Computed values

At the r2SCAN level, a Ga atom (bonded to 4 O; 3.55 Å from the defect) at interstitial H (charge -1; as H on metal; nearest metals Ga at 1.5 Å, Ga at 3.6 Å, Ga at 3.6 Å and Zn at 3.9 Å) in InGaZnO4 (amorphous, low density, 4.75 g/cm³) (remark: not checked against measurements; a learned potential made the glass; usually not the lowest form at this charge; without the cell's charged background, about 0.2 eV higher per unit of positive charge; with the core hole its sign may differ) shows an initial-state Ga 1s core-level binding energy shift relative to the Ga average in the defect-free film of 0.48 eV and an initial-state ΔBE(Ga 1s) vs. the same atom without the defect of -0.18 eV.
At the r2SCAN on r2SCAN+rVV10 geometries level, a C atom (bonded to 2 F and C) of intact adsorbed hexafluorobutadiene on surface-hydroxylated m-HfO2(-111) (2.3 OH_t and 2.3 OH_br per nm²) (coverage 0.76 per nm²) (remark: a bond of the surface opens) shows a Bader charge on C in the ground state of 0.96 e, a Bader charge of C with the core hole (hole charge included) of 0.24 e and a Bader electrons gained by the adsorbate upon core-hole creation (overestimates the charge transfer) of 0.19.
At the DD-RSH-CAM level, Co_i in 4H-SiC (space group P6_3mc) (remark: a lower state may be missing; this method missed its lab check) shows a max. stable charge state q of 2 e and a lowest stable defect charge state of -1 e.
According to r2SCAN+rVV10, HF adsorbed on α-cristobalite SiO2(101) with 4.9 Si-CH3 per nm² (coverage 0.61 per nm², intact) has a smallest H-acceptor separation among adsorbate-donated F-H···O hydrogen bonds of 1.75 angstrom and a largest-magnitude change in F-H bond length on adsorption (signed) of 0.021 angstrom.
According to HSE06+rVV10 on r2SCAN+rVV10 geometries, one Sr atom on free-standing monolayer 1H-WS2 with one W vacancy (remark: not checked against measurements; leaving the opening costs more) has a ΔE‡ for passage through the sheet, relative to the landing site of 1.10 eV.
According to PBEsol + Landauer transport, Ti at the (310)[001] Σ5 STGB of bcc Mo (substituting for Mo, 6.37 solute atoms per nm²) (remark: the same calculation in r2SCAN missed its lab check on pure metals' clean boundaries; the solute hardly binds there; the solute's site lies off the boundary plane; may not be converged) has an excess specific resistance relative to the clean boundary of 0.246 fΩ m², an areal resistance of 0.883 fΩ m², a mean electron reflectivity of 52.8 % and an area-normalised Landauer conductance, G/A of 0.5973 ×10¹⁵ S/m².
According to r2SCAN ΔSCF on r2SCAN+rVV10 geometries, a Si atom (bonded to 2 F, and to 2 Si of the surface) of intact adsorbed SiF2 on clean (100) surface of silicon with p(2×2) ordering of buckled dimers (coverage 0.85 per nm²) (remark: not checked against measurements) has a Si 2p3/2 binding energy shift relative to Si bonded to 2 F in gas-phase SiF2 of -3.64 eV, a Si 2p3/2 binding-energy shift excluding final-state relaxation, relative to Si coordinated to 2 F in gaseous SiF2 of 0.26 eV and a final-state contribution to the Si 2p3/2 core-level shift relative to Si bonded to 2 F in gas-phase SiF2 of -3.90 eV.
At the ωB97M-V//r2SCAN+rVV10 level, tetrakis(dimethylamido)hafnium adsorbed on a full inhibitor layer of bis(dimethylamino)dimethylsilane (bound by SiMe2(NMe2)2 + H* → SiC4H12N* + C2H7N; 1.8 per nm²) on OH-terminated amorphous Al2O3 (7.2 OH nm⁻²) (1.11 nm² cell) (remark: not checked against measurements; one patch of a glass that a learned potential made; the slab has a lower form) shows a ΔE_ads for the molecularly adsorbed state (negative = stable) of -0.71 eV.
At the HSE06 ΔSCF on r2SCAN+rVV10 geometries level, a Cl atom (in Cl2Si; bonded to Si; one of 2 alike) of reacted SiCl2 (turned into Cl2H2NSi (with NH2 from the slab, on Si)) on β-Si3N4(0001) with 6.0 NH2 and 6.0 NH per nm² (coverage 0.67 per nm²) (remark: not checked against measurements; other products may be lower) shows a Cl 2p3/2 core-level shift with respect to Si-bound Cl in gaseous SiCl2 of -2.63 eV.
According to r2SCAN-D4//ωB97X-D3(BJ), gaseous i-C3F7I (name: heptafluoro-2-iodopropane) (remark: not checked against measurements) has an EA_vert of 0.38 eV, an electron affinity (adiabatic) of 2.00 eV and a vertical electron detachment energy of the anion of 3.13 eV.
At the HSE06 on r2SCAN geometries level, an O atom (bonded to 1 In and 3 Zn; to 2 In and 2 Zn without the defect; 3.09 Å from the defect) at interstitial H (charge -1; as a hydroxyl; nearest metals Zn at 2.3 Å, Zn at 2.3 Å, Zn at 2.4 Å, Zn at 2.5 Å and Zn at 2.7 Å) in amorphous In-Zn-O with In:Zn = 1:3 (remark: such values missed their lab check; a learned potential made the glass; it may ionize in a larger cell; metals trap two of the electrons, and in HSE06 such forms are almost never as stable as charge +1; includes a lasting rearrangement of the glass; the sign means little, as η is near 1) shows a C_Q(¹⁷O) of -2.83 MHz.
According to r2SCAN molecular dynamics, a recoiling C atom in C (space group Fd-3m) (bonded to 4 C, 184-atom cell at 0 K, kicked along [-1 -0.52 -0.09], 43° from pointing at a bonded neighbour, on a line that passes 0.8 Å from the C atom 2.4 Å ahead, one trajectory after a recoil of 39.1 eV) has a number of C lattice sites left unoccupied of 0.00, a final count of defect atoms (interstitials + shifted atoms + antisites) of 3, a number of atoms that replaced another atom of the same element of 1 and a final displacement of the primary knock-on atom of 2.1 angstrom.
At the RPBE + defect scattering theory level, interstitial O in CoSi2 (space group Fm-3m) (remark: not checked against measurements) shows a Δρ0/c in the dilute limit of 8.33 μΩ cm per at.%.
At the HSE06 on r2SCAN geometries level, an O atom (bonded to 1 In and 2 Ga; to 2 In and 2 Ga without the defect; 3.91 Å from the defect) at interstitial H (charge -1; as H on metal; nearest metals In at 1.9 Å, In at 1.9 Å, Ga at 2.5 Å, Ga at 2.6 Å and In at 3.2 Å) in amorphous In-Ga-O with In:Ga = 2:1 (remark: such values missed their lab check; a learned potential made the glass; usually not the lowest form at this charge; includes a lasting rearrangement of the glass) shows a C_Q(¹⁷O) of 3.88 MHz.
According to LDA, Ba-substituted rutile TiO2 with interstitial hydrogen (16-f.u. supercell, 1 Ba_Ti, 2 H_i) (lowest arrangement found, stress-free, space group P1, the ideal rutile cell's axes a ≤ b) (remark: the same calculation in PBEsol on the r2SCAN+rVV10 structure missed its lab check; the rutile cell is partly reconstructed; the rutile cell can't hold a distortion that may lower it) has an optical relative permittivity parallel to a of 6.64, an electronic dielectric constant ε∞ along b of 6.74 and an optical permittivity ε∞ along c of 7.66.
At the ωB97X-D3(BJ) level, an intermediate of the gas-phase ligand exchange Pt(CH3)3Cp + AlH3 → PtH(CH3)3 + AlH2Cp (singlet, with both the old and the new bonds) shows a ΔS(298 K, 1 bar) relative to separated reactants of -178.6 J/(mol K), a d(Pt–Al) of the additional bond between the reactants of 2.43 angstrom, a Mayer bond order of the additional Pt–Al bond between the two reactants of 0.51, a d(Pt–H) of the additional bond between the reactants of 1.78 angstrom, a Mayer bond order of the additional Pt–H bond between the two reactants of 0.40 and a Hirshfeld charge of the first reactant fragment of -0.01 e.